First-principles data

* LiBS2 (I-42d): r²SCAN D$_{calc}$ 2.30 g cm⁻³, decomposition energy (negative if stable) 3 meV atom⁻¹, E$_{coh}$ per atom 4.34 eV per atom
* hexagonal Mn5Ge3 (P63/mcm), (10-12) surface, slab: large: RPBE C adsorption energy (RPBE) 1.74 eV, O adsorption energy (RPBE) -0.38 eV, RPBE adsorption energy of C relative to that of O 2.12 eV
* Cs$_{2}$C$_{2}$O$_{4}$ (#55): HSE06 computed VBM–CBM gap 4.89 eV
* C6H8O2N2S (P-1): r²SCAN+rVV10 shear elastic modulus 6 GPa, Young's modulus (Y) 17 GPa
* CaCdTe$_{2}$ (#33): r²SCAN+rVV10 total magnetic moment per atom 0.00 μB per atom
* NiAg$_{27}$Al$_{4}$ (#221): r²SCAN formation energy per atom 0.01 eV per atom
* Ba$_{6}$CaNi$_{2}$W$_{3}$O$_{18}$ (#164): r²SCAN OER overpotential 0.42 V, free energy change from *OH to *O 1.65 eV, OH adsorption free energy 0.67 eV, distance of the descriptor ΔG(*O) − ΔG(*OH) from 1.6 eV 0.05 eV
* CsRh$_{4}$GeSiAs (#47): GGA-PBEsol formation energy per atom -0.59 eV per atom
* NaHf$_{2}$Al$_{7}$Si (#129): r²SCAN area-weighted mean surface energy from the Wulff construction 0.59 J/m2, percentage of total facet area from the dominant form in the equilibrium morphology 71 %, Wulff shape flatness 4.73, equilibrium crystal shape (ECS) elongation 1, ECS sphericity 0.63, formation energy of a 5 nm nanoparticle -0.230 eV per atom
* Ni$_{3}$CrO$_{4}$(SO$_{4}$)$_{2}$ (#2): r²SCAN+rVV10 formation energy per atom -1.53 eV per atom
* In$_{6}$AsP$_{5}$ (#156): HSE06 with spin-orbit coupling computed VBM–CBM gap 1.06 eV
* Zr$_{3}$Ni$_{3}$InSb$_{2}$ (#44): r²SCAN formation energy per atom -0.73 eV per atom